According to DFT (PBE), K4ClF3 (Pm-3m) has an enthalpy of formation of -2.45 eV atom⁻¹.
At the r2SCAN meta-GGA level, NiAl₂ (P3̄m1, no. 164) shows a basal-plane ρλ of 10.33 10⁻¹⁶ Ω m² and an out-of-plane (c-axis) ρλ product of 8.886 10⁻¹⁶ Ω m².